Calculated properties

Crystal; Case; Functional; Remark; Reaction energy from separated reactants to separated products [eV]
SiO2 on Si0.75Ge0.25(110) coherently strained to Si; Si dangling bond (backed by three Si, a centre of the Pb family) near the interface, 0.7 Å into the Si0.75Ge0.25 from interface 2, total charge 0, reaction: Si• + HF → Si-F + H; RPBE; "one path at one site in one model; not checked against measurements"; 0.92
twofold-coordinated N with a dangling bond (bonded to two Si) near Si3N4/GaN interfaces on polar GaN faces; 1.8 Å into the amorphous Si3N4 from interface 2, the N face, (000-1), of GaN against Si3N4, total charge 0, reaction: N• + H2 → N-H + H; r²SCAN+rVV10; "one path at one site in one model; not checked against measurements"; -0.04
silicon dangling bond with two Si neighbors and one O neighbor, near the interface of a HfO2/SiO2 bilayer on Si(001); 0.5 Å into the Si from interface 4, the lower (001) face of Si against SiO2, total charge 0, reaction: Si• + H2 → Si-H + H; RPBE; "one path at one site in one model; the same calculation in HSE06 missed its lab check"; 1.09
C adatom with one dangling bond and three Si back-bonds, positioned over a second-layer C, near the 4H-SiC/SiO2 interface on the polar faces; 0.5 Å into the amorphous SiO2 from interface 1, the Si face, (0001), of 4H-SiC against SiO2, total charge 0, reaction: C• + H2 → C-H + H; r²SCAN; "one path at one site in one model; the same calculation in HSE06 missed its lab check"; 0.09
•Ge≡Ge3 defect near the HfO2/Ge(001) interface; 0.7 Å into the Ge from interface 2, the lower (001) face of Ge against HfO2, total charge 0, reaction: Ge• + HCl → Ge-Cl + H; r²SCAN+rVV10; "one path at one site in one model; not checked against measurements"; 0.56
a Si dangling bond (backed by three Si) near the interface of Al2O3 on Si(001); 0.9 Å into the Si from interface 1, the upper (001) face of Si against Al2O3, total charge 0, reaction: Si• + H2 → Si-H + H; RPBE; "one path at one site in one model; the bonds that change differ from those named; the same calculation in HSE06 missed its lab check"; 1.69
threefold-coordinated Ge atom bonded to two Ge and one O, close to the SiO2/Ge(001) interface; 0.6 Å into the Ge from interface 1, total charge 0, reaction: Ge• + HCl → Ge-Cl + H; r²SCAN; "one path at one site in one model; an end point may not be fully relaxed; may include a change elsewhere in the stack; not checked against measurements"; 1.77
dangling bond on an In atom bonded to two P and one O, close to the interface of In-terminated InP(001) with Al2O3; 0.5 Å into the InP from interface 1, the upper cation-terminated (001) face of InP against Al2O3, total charge 0, reaction: In• + H2 → In-H + H; HSE; "one path at one site in one model; not checked against measurements"; 1.77
Si₂Ge≡Si• centre near the HfO2/SiO2/Si0.75Ge0.25(001) interface, Si0.75Ge0.25 pseudomorphically strained to Si; 0.4 Å into the Si0.75Ge0.25 from interface 1, the upper (001) face of Si0.75Ge0.25 against SiO2, total charge 0, reaction: Si• + HF → Si-F + H; LC-ωPBE; "one path at one site in one model; not checked against measurements"; 0.09
a Ge dangling bond (backed by two Si and one Ge) near the interface of SiO2 on relaxed Si0.5Ge0.5(001); 0.5 Å into the Si0.5Ge0.5 from interface 2, total charge 0, reaction: Ge• + H2 → Ge-H + H; RPBE; "one path at one site in one model; the same calculation in HSE06 missed its lab check"; 1.50
a Si dangling bond (backed by one Ge, one O and one Si) near the interface of HfO2/SiO2 on Si0.5Ge0.5(001) strained to Si; 0.4 Å into the Si0.5Ge0.5 from interface 4, the lower (001) face of Si0.5Ge0.5 against SiO2, total charge 0, reaction: Si• + H2 → Si-H + H; LC-ωPBE; "one path at one site in one model; the same calculation in HSE06 missed its lab check"; 0.77
•Ge≡Ge3 defect near the GeO2/Ge(001) interface; 1.5 Å into the Ge from interface 2, total charge 0, reaction: Ge• + HCl → Ge-Cl + H; HSE; "one path at one site in one model; an end point may not be fully relaxed; not checked against measurements"; 1.91